DFT results

## h-BN, Vac_N–Hᵢ pair, at the measured lattice, charge +1, spin 1/2, about Cs symmetry, nucleus: B with 2 N at 1.39 to 1.40 Å, with the most spin, mean of 2 alike
DFT-HSE06 results
remark: this charge is never the stable one; in a test radical the isotropic part was over 25% off the all-electron value
boron-11 hyperfine tensor eigenvalue closest to zero: 130 MHz
boron-11 HFC principal value (second largest in magnitude): 132 MHz
¹¹B hyperfine tensor eigenvalue of largest magnitude: 184 MHz
core contribution to A_iso(¹¹B): -19.1 MHz